DFT results

| Crystal | Symmetry | Functional | Result | measured |
|---|---|---|---|---|
| KCoO2 | I-42d | DFT (r2SCAN) | ρ 3.70 g/cm3; energy relative to the most stable decomposition products 22 meV per atom; cohesive energy (E_coh) 4.27 eV per atom | KCoO2 (tetragonal, P4/nmm): density = 3.65 g/cm³ (powder, directly measured, not X-ray density) |
| Mn2NiTe | Cmme | DFT (r2SCAN) | ρ 6.04 g/cm3; cohesive energy (E_coh) 3.63 eV per atom; density of states at the Fermi level 0.276 per eV per atom | - |
| zabuyelite (Li2CO3) | - | DFT (r2SCAN) | ρ 2.12 g/cm3; energy relative to the most stable decomposition products -230 meV per atom; cohesive energy (E_coh) 5.24 eV per atom | density = 2.11 g/cm³ (monoclinic, 298 K) |
| MnFe4Co5 | P4/mmm | DFT (r2SCAN) | ρ 8.27 g/cm3; energy relative to the most stable decomposition products 5 meV per atom; cohesive energy (E_coh) 4.78 eV per atom; density of states at the Fermi level 0.18 per eV per atom | - |
| YMnSi | P4/nmm | DFT (r2SCAN) | ρ 4.93 g/cm3; energy relative to the most stable decomposition products -22 meV per atom; cohesive energy (E_coh) 4.68 eV per atom; density of states at the Fermi level 0.38 per eV per atom | - |
| Mn2PtTe | Cmme | DFT (r2SCAN) | ρ 8.05 g/cm3; cohesive energy (E_coh) 4.19 eV per atom; density of states at the Fermi level 0.16 per eV per atom | - |
| B1 LiF | - | DFT (r2SCAN) | ρ 2.71 g/cm3; energy relative to the most stable decomposition products -764 meV per atom; cohesive energy (E_coh) 4.40 eV per atom | density = 2.646 g/cm³ (single crystal, extrapolated to 0 K), cohesive energy = 849 kJ/mol (enthalpy of atomization) |
| AlCrO3 | R-3 | r2SCAN+U | ρ 4.63 g/cm3; energy relative to the most stable decomposition products 12 meV per atom | - |
| MnSiN2 | Pna21 | DFT (r2SCAN) | ρ 4.31 g/cm3; cohesive energy (E_coh) 5.41 eV per atom | density = 4.22 g/cm³ (β-NaFeO2 type, directly measured, not X-ray) |
| cubic BaFeO3 | - | DFT (r2SCAN) | ρ 6.55 g/cm3; cohesive energy (E_coh) 5.24 eV per atom; density of states at the Fermi level 0.11 per eV per atom | BaFeO3 (perovskite type): density = 6.303 g/cm³ (X-ray cell volume) |
| Mn4Ir2TlTe2 | I4/mmm | DFT (r2SCAN) | ρ 9.16 g/cm3; cohesive energy (E_coh) 4.18 eV per atom; density of states at the Fermi level 0.311 per eV per atom | - |
| Sc2CBr | P63/mmc | DFT (r2SCAN) | ρ 4.45 g/cm3; energy relative to the most stable decomposition products -32 meV per atom; cohesive energy (E_coh) 5.43 eV per atom; density of states at the Fermi level 0.57 per eV per atom | - |
| RbSrAs | P4/nmm | DFT (r2SCAN) | ρ 3.46 g/cm3; cohesive energy (E_coh) 2.77 eV per atom | - |
| Li2HfO3 | C2/m | DFT (r2SCAN) | ρ 6.57 g/cm3; energy relative to the most stable decomposition products 33 meV per atom; cohesive energy (E_coh) 5.98 eV per atom | Li2HfO3 (Cc): density = 6.54 g/cm³ (directly measured, not X-ray density) |
| LaMnFeO6 | P312 | DFT (r2SCAN) | ρ 5.29 g/cm3; energy relative to the most stable decomposition products -38 meV per atom; cohesive energy (E_coh) 5.50 eV per atom | - |
| CsCaBi | P4/nmm | DFT (r2SCAN) | ρ 4.64 g/cm3; energy relative to the most stable decomposition products -128 meV per atom; cohesive energy (E_coh) 2.61 eV per atom | - |